Calculated properties

Q: What does binary-encounter-Bethe (BEB) theory on G0W0 levels//ωB97X-D3(BJ) give for gaseous SiCl2(SMe2) (name: dichloro(dimethyl sulfide)silicon) (remark: not checked against measurements)?
A: The k_ion (Maxwellian electrons, kBT = 2 eV) is 8e-16 m³/s, the k_ion (Maxwellian electrons, kBT = 3 eV) is 5.7e-15 m³/s, the k_ion (Maxwellian electrons, kBT = 5 eV) is 3.4e-14 m³/s and the k_ion (Maxwellian electrons, kBT = 10 eV) is 1.6e-13 m³/s.

Task: estimate the r²SCAN+rVV10 result for In_6 cluster on the clean TiC(100) surface (lowest-energy 2D structure, lying flat).
Answer: smallest In-In separation within the cluster 3.00 Å, shortest bond length to surface C 2.35 Å, cluster charge by Bader (QTAIM) partitioning 1.09 e, Hirshfeld-partitioned net spin moment on the supported cluster 0.0 μ_B and adhesion energy from a single-point free-cluster reference at the supported geometry (positive if bound) 8.47 eV